MnHfN (manganese hafnium nitride) in P2_1/m by r²SCAN => net magnetization 0.00 μ_B/atom
Sc14Sn3N13 (scandium tin nitride) in R-3m by r2SCAN+rVV10 => net magnetization 0.00 μ_B/atom
Cd3MgCa8As4Te6 in P3m1 by r2SCAN+rVV10 => net magnetization 0.00 μ_B/atom
Hf2TeSe3 in P-3m1 by r2SCAN+rVV10 => net magnetization 0.00 μ_B/atom
KRhSe2 (potassium rhodium selenide) in R-3m by HSE06 => net magnetization 0.00 μ_B/atom
GaZn15Mg15KTe32 in P1 by HSEsol => net magnetization 0.00 μ_B/atom
scheelite strontium tungsten oxide by r2SCAN+U => net magnetization 0.00 μ_B/atom
Sc3SiB4 in P-6m2 by r²SCAN => net magnetization 0.00 μ_B/atom